Calculated properties

Crystal & Space group & Functional & Remark & Calculated E$_{g}$ [eV] \\
\hline
MgZnSi2P4 & I-4 & DD-r2SCANH with spin-orbit coupling & - & 2.16 \\
monoclinic PdSi$_{15}$C$_{16}$ & #8 & hybrid DFT (HSE06) & - & 1.06 \\
ErZnAsSe & P4/nmm & hybrid DFT (HSE06) & 4f levels left out & 0.00 \\
Fe2P2O7 & P-1 & hybrid DFT (HSE06) & - & 4.20 \\